{"compound": "BaMgS2", "system": "(001) surface slab, ~9 Å thick, indexed on the ordered crystal's axes, outermost Ba replaced by Pb", "method": "HISS", "electron affinity [eV]": 3.55}
{"compound": "SnGeO3", "space_group": "P21/c, monoclinic", "system": "2D slab, layer count 2", "method": "LDA", "electron affinity [eV]": 3.97}
{"compound": "Ag2HgSnS3Te (0 1 0)", "space_group": "Cm, monoclinic", "system": "16.3 Å thick film", "method": "GGA-PBEsol", "electron affinity [eV]": 5.17}
{"compound": "CuSbTe (1 1 0)", "space_group": "Pnma, orthorhombic", "system": "8.2 Å thick film", "method": "HSEsol", "electron affinity [eV]": 4.26}
{"compound": "CdGe2O5 (0 1 0)", "space_group": "P-1, triclinic", "system": "9.9 Å thick film", "method": "GGA-PBEsol", "electron affinity [eV]": 5.33}
{"compound": "copper indium disulfide (1 0 0)", "space_group": "Pnma, orthorhombic", "system": "19.2 Å thick film", "experiment": "CuInS2 (chalcopyrite, I-42d): electron affinity = 4.04 eV", "method": "HSE03+SOC", "electron affinity [eV]": 4.86}
{"compound": "BiAlO3", "system": "(001) surface slab, ~10 Å thick, indexed on the ordered crystal's axes, outermost Bi replaced by Y", "method": "HISS+SOC", "electron affinity [eV]": 2.70}
{"compound": "MgCu2Se2 (11-20)", "space_group": "R-3m, rhombohedral", "system": "11.7 Å thick film", "method": "vdW-DF-cx", "electron affinity [eV]": 4.48}
{"compound": "ordered Cd0.6Zn0.4S0.6Se0.4 (1 0 0)", "space_group": "Imm2, orthorhombic", "system": "4.0 Å thick film", "method": "r²SCAN", "electron affinity [eV]": 3.50}
{"compound": "HgGa2Se2", "system": "(010) film, about 9 Å thick ({11-20} on the underlying hexagonal axes), with S for the outermost Se", "method": "r²SCAN", "electron affinity [eV]": 4.01}
{"compound": "Ag2TlAsS4 (0 1 0)", "space_group": "I222, orthorhombic", "system": "6.8 Å thick film", "method": "GGA-PBEsol", "electron affinity [eV]": 4.05}
{"compound": "PbVAsO6 (11-20)", "space_group": "P312, trigonal", "system": "10.0 Å thick film", "method": "LDA", "electron affinity [eV]": 5.80}
{"compound": "PbCdSnTe3", "space_group": "Imm2", "system": "(010) surface, 9.4 Å film", "method": "BEEF-vdW", "electron affinity [eV]": 4.35}
{"compound": "Ga3SeS2", "space_group": "Cm, monoclinic", "system": "2D slab, layer count 2", "method": "HSE06+D3(BJ)", "remark": "doubtful", "electron affinity [eV]": 3.35}
{"compound": "HgZn2Se3 (0 1 0)", "space_group": "Cc, monoclinic", "system": "6.2 Å thick film", "method": "r2SCAN+rVV10", "electron affinity [eV]": 4.07}
{"compound": "orthorhombic zinc germanium dinitride (0 1 0)", "space_group": "Pna21, orthorhombic", "system": "16.0 Å thick film", "method": "vdW-DF-cx", "electron affinity [eV]": 4.17}
{"compound": "Al2BAs3 (0 1 0)", "space_group": "Imm2, orthorhombic", "system": "11.4 Å thick film", "method": "GGA-PBEsol", "electron affinity [eV]": 4.10}
{"compound": "CdGa4Sb4S (11-20)", "space_group": "R3m, rhombohedral", "system": "8.6 Å thick film", "method": "MS0", "electron affinity [eV]": 3.89}
{"compound": "InSeF", "space_group": "C2/m, monoclinic", "system": "2D slab, layer count 2", "method": "HSEsol", "electron affinity [eV]": 4.24}
{"compound": "SrLa2SnO6 (0 0 1)", "space_group": "P21/c, monoclinic", "system": "6.0 Å thick film", "method": "HSE06", "electron affinity [eV]": 2.39}
{"compound": "ordered Ba0.5Ca1.5Ge (0 1 0)", "space_group": "Pmc21, orthorhombic", "system": "9.0 Å thick film", "method": "r²SCAN", "electron affinity [eV]": 2.35}
{"compound": "dicesium selenide (0 1 0)", "space_group": "Fdd2, orthorhombic", "system": "9.6 Å thick film", "method": "PBEsol+D3(BJ)", "electron affinity [eV]": 1.00}
{"compound": "AgP2VS6", "system": "substitutional Zn impurity at the P site (Zn_P) in a sheet, 1/4 substitution", "method": "HSE06", "remark": "not the ground state", "electron affinity [eV]": 5.73}
{"compound": "TlAsSe3", "space_group": "P21", "system": "(100) surface, 19.1 Å film", "method": "LDA", "electron affinity [eV]": 4.15}
{"compound": "Ga2BN3", "space_group": "Imm2", "system": "(100) surface, 4.4 Å film", "method": "HSE06", "electron affinity [eV]": 3.74}
{"compound": "InSnCrF6", "space_group": "P3, trigonal", "system": "2D slab, 1-layer slab", "method": "LDA+U", "remark": "doubtful", "electron affinity [eV]": 5.06}
{"compound": "SrSnS2 (1 1 0)", "space_group": "Pmn21, orthorhombic", "system": "11.7 Å thick film", "method": "HSE06", "electron affinity [eV]": 2.44}
{"compound": "La2Ti2O7", "space_group": "C2/m", "system": "(110) surface, 11.6 Å film", "method": "vdW-DF-cx", "electron affinity [eV]": 1.78}
{"compound": "K2MgGeS4 (1 0 0)", "space_group": "C2, monoclinic", "system": "10.6 Å thick film", "method": "HISS+SOC", "electron affinity [eV]": 2.72}
{"compound": "BeZn2S3 (0 1 0)", "space_group": "Imm2, orthorhombic", "system": "11.0 Å thick film", "method": "r2SCAN+D3(BJ)-ATM", "electron affinity [eV]": 2.79}
{"compound": "strontium dioxide (1 0 0)", "space_group": "Immm, orthorhombic", "system": "10.5 Å thick film", "method": "HSE06", "electron affinity [eV]": 0.82}
{"compound": "VPtSe3Te", "space_group": "Pm", "system": "sheet, 1 layer", "method": "r2SCAN+D3(BJ)+SOC", "remark": "doubtful", "electron affinity [eV]": 5.25}